* lone Ir atom adsorbed on Co(0001) with both in-plane lattice constants expanded by 1.5%: transition-state theory on RPBE (remark: not checked against measurements; only a scale, as the barrier is under 3 kT) rate per path of hopping in the easiest direction (400 °C) 1.4e+11 s⁻¹
* W adatom on Cu(111): transition-state theory on RPBE with r2SCAN+rVV10's prefactor (remark: the same calculation in r2SCAN+rVV10 missed its lab check on barriers; only a scale, as the barrier is under 3 kT) rate per path of hopping in the easiest direction (25 °C) 7.1e+11 s⁻¹, rate per path of hopping in the easiest direction (100 °C) 7.8e+11 s⁻¹, rate per path of hopping in the easiest direction (250 °C) 8.8e+11 s⁻¹, rate per path of hopping in the easiest direction (400 °C) 9.4e+11 s⁻¹
* lone Ru atom adsorbed on Ir(111) with both in-plane lattice constants expanded by 1.5%: transition-state theory on PBEsol with r2SCAN+rVV10's prefactor (remark: not checked against measurements; functionals disagree on its spin) rate per path of hopping in the easiest direction (25 °C) 8800 s⁻¹, rate per path of hopping in the easiest direction (100 °C) 440000 s⁻¹, rate per path of hopping in the easiest direction (250 °C) 3.8e+07 s⁻¹, rate per path of hopping in the easiest direction (400 °C) 4.5e+08 s⁻¹
* single Co adatom on a single pseudomorphic layer of Ag on Ru(0001): transition-state theory on RPBE with r2SCAN+rVV10's prefactor (remark: not checked against measurements; the added element's arrangement is assumed; only a scale, as the barrier is under 3 kT) rate per path of hopping in the easiest direction (25 °C) 6.1e+11 s⁻¹, rate per path of hopping in the easiest direction (100 °C) 7.7e+11 s⁻¹, rate per path of hopping in the easiest direction (250 °C) 1e+12 s⁻¹, rate per path of hopping in the easiest direction (400 °C) 1.2e+12 s⁻¹
* single Cu adatom on Mo(110) with 0.25 ML Sn substituted into the top layer: transition-state theory on r2SCAN+rVV10 (remark: not checked against measurements; the added element's arrangement is assumed) rate per path of hopping in the easiest direction (25 °C) 6.5 s⁻¹, rate per path of hopping in the easiest direction (100 °C) 1400 s⁻¹, rate per path of hopping in the easiest direction (250 °C) 660000 s⁻¹, rate per path of hopping in the easiest direction (400 °C) 2e+07 s⁻¹
* one Ru atom adsorbed on two Pd monolayers grown pseudomorphically on W(110): transition-state theory on PBEsol with r2SCAN+rVV10's prefactor (remark: not checked against measurements; the adatom is metastable, as it's lower once it enters or rearranges the surface; the added element's arrangement is assumed) rate per path of hopping in the easiest direction (25 °C) 0.022 s⁻¹, rate per path of hopping in the easiest direction (100 °C) 16 s⁻¹, rate per path of hopping in the easiest direction (250 °C) 28000 s⁻¹, rate per path of hopping in the easiest direction (400 °C) 1.8e+06 s⁻¹